First-principles data

Rh₉Y₄Si₅ [#166] was studied in DFT-r2SCAN, where its permittivity at 633 nm (ε1) equals -2.4 and its permittivity at 633 nm (ε2) equals 21.
Within DFT-r2SCAN, RuLa₃Sr [#65] is found to have a permittivity at 633 nm (ε1) of -1.2 and a permittivity at 633 nm (ε2) of 17.
In₅Cu₂Ca [#71] was studied in DFT-r2SCAN, where its permittivity at 633 nm (ε1) equals -22 and its permittivity at 633 nm (ε2) equals 32.
Within DFT-r2SCAN, Sn₂Pd₂Sr [#139] is found to have a permittivity at 633 nm (ε1) of -5.8 and a permittivity at 633 nm (ε2) of 7.5.
CaPdIn5 [P4/mmm] was studied in DFT-r2SCAN, where its permittivity at 633 nm (ε1) equals -20 and its permittivity at 633 nm (ε2) equals 24.
Within DFT-r2SCAN, GaAu₄Mg₃ [#123] is found to have a permittivity at 633 nm (ε1) of -32 and a permittivity at 633 nm (ε2) of 21.
Ga₅Cu₃Ca [#63] was studied in DFT-r2SCAN, where its permittivity at 633 nm (ε1) equals -9.3 and its permittivity at 633 nm (ε2) equals 30.
Within DFT-r2SCAN, Ga₂PdY₂ [#127] is found to have a permittivity at 633 nm (ε1) of -2.4 and a permittivity at 633 nm (ε2) of 19.
Within DFT-r2SCAN, Ru₂EuAs₂ [#139] is found to have a permittivity at 633 nm (ε1) of 5.1 and a permittivity at 633 nm (ε2) of 15.
Within DFT-r2SCAN, AlGaLa [#12] is found to have a permittivity at 633 nm (ε1) of 1.2 and a permittivity at 633 nm (ε2) of 25.
Hf3Zr2In3 [Pmmm] was studied in DFT-r2SCAN, where its permittivity at 633 nm (ε1) equals -0.78 and its permittivity at 633 nm (ε2) equals 19.
BaPd3Si2 [P6/mmm] was studied in DFT-r2SCAN, where its permittivity at 633 nm (ε1) equals -6.9 and its permittivity at 633 nm (ε2) equals 14.
Within DFT-r2SCAN, Pd₂TmSi [#62] is found to have a permittivity at 633 nm (ε1) of 4.1 and a permittivity at 633 nm (ε2) of 22.
Within DFT-r2SCAN, AlZn₂BaSi [#44] is found to have a permittivity at 633 nm (ε1) of 11 and a permittivity at 633 nm (ε2) of 21.
Cu₂SmLiP₂ [#164] was studied in DFT-r2SCAN, where its permittivity at 633 nm (ε1) equals 8.4 and its permittivity at 633 nm (ε2) equals 14.
Within DFT-r2SCAN, Ni₄MnZr [#216] is found to have a permittivity at 633 nm (ε1) of -13 and a permittivity at 633 nm (ε2) of 22.
Sc3Pd4Ag [R-3m] was studied in DFT-r2SCAN, where its permittivity at 633 nm (ε1) equals -2.1 and its permittivity at 633 nm (ε2) equals 7.0.
Within DFT-r2SCAN, AlCr₄Hf [#216] is found to have a permittivity at 633 nm (ε1) of 6.0 and a permittivity at 633 nm (ε2) of 24.
Within DFT-r2SCAN, Rh₂Ru [#139] is found to have a permittivity at 633 nm (ε1) of -36 and a permittivity at 633 nm (ε2) of 41.
PtPdBa₂ [#11] was studied in DFT-r2SCAN, where its permittivity at 633 nm (ε1) equals 4.4 and its permittivity at 633 nm (ε2) equals 11.
Within DFT-r2SCAN, InAu₆CuBa₂ [#12] is found to have a permittivity at 633 nm (ε1) of -7.7 and a permittivity at 633 nm (ε2) of 16.
Within DFT-r2SCAN, MgGaSn2 [P4/mmm] is found to have a permittivity at 633 nm (ε1) of -39 and a permittivity at 633 nm (ε2) of 30.
La3InGa2 [P4/mmm] was studied in DFT-r2SCAN, where its permittivity at 633 nm (ε1) equals -2.7 and its permittivity at 633 nm (ε2) equals 22.
Within DFT-r2SCAN, Cu₃PtCa₄ [#25] is found to have a permittivity at 633 nm (ε1) of -5.6 and a permittivity at 633 nm (ε2) of 13.
ZnCuSe₂ [#156] was studied in DFT-r2SCAN, where its permittivity at 633 nm (ε1) equals 1.0 and its permittivity at 633 nm (ε2) equals 0.91.
Ti2Ni3Cu2 [C2/m] was studied in DFT-r2SCAN, where its permittivity at 633 nm (ε1) equals 11 and its permittivity at 633 nm (ε2) equals 30.
SnY₆Si₂Te₃ [#12] was studied in r2SCAN+rVV10, where its permittivity at 633 nm (ε1) equals 5.3 and its permittivity at 633 nm (ε2) equals 11.
Within DFT-r2SCAN, Pt₈DyP₂ [#12] is found to have a permittivity at 633 nm (ε1) of -3.0 and a permittivity at 633 nm (ε2) of 22.
Within DFT-r2SCAN, Al₂Pt₄HfSc [#187] is found to have a permittivity at 633 nm (ε1) of 5.3 and a permittivity at 633 nm (ε2) of 13.
Within DFT-r2SCAN, WFeCo2 [Fm-3m] is found to have a permittivity at 633 nm (ε1) of 16 and a permittivity at 633 nm (ε2) of 28.
Be₈Ru₃Ti [#156] was studied in DFT-r2SCAN, where its permittivity at 633 nm (ε1) equals 7.7 and its permittivity at 633 nm (ε2) equals 33.
Within DFT-r2SCAN, SnAuLaCa [#216] is found to have a permittivity at 633 nm (ε1) of 4.2 and a permittivity at 633 nm (ε2) of 18.